DFT results

a shorted capacitor of polar (Pca21) HfO2 (001) between CoAl(110) electrodes, 8 cation planes thick, CsCl-type CoAl strained to fit the film, abrupt single-domain model, polarization counted from cubic fluorite, at the interface that the polarization points toward by r2SCAN+rVV10 (remark: not checked against measurements; the electrode is strained by up to 7.3%; the film reconstructed here) -> 2D density of Hf(film)···Co(electrode) close contacts 20.4 per nm², smallest interatomic separation between film-side Hf and electrode-side Co 2.74 Å, average Hf(film)–Co(electrode) contact distance 3.08 Å, 2D density of Hf(film)···Al(electrode) close contacts 20.4 per nm², smallest interatomic separation between film-side Hf and electrode-side Al 2.80 Å, average Hf(film)–Al(electrode) contact distance 3.10 Å